Compound; Space group; Method; Formation energy from the elements [eV/atom]
monoclinic Cs2Bi8Se13; P21/m, #11; r2SCAN+rVV10; -0.63
tetragonal MnGaAl; P42/mmc, #131; DFT (r2SCAN); -0.17
tetragonal Fr2TaAt6; I4/mmm, #139; r2SCAN+rVV10; -0.86
cubic Cs6RaCl8; Fm-3m, #225; r2SCAN+rVV10; -2.40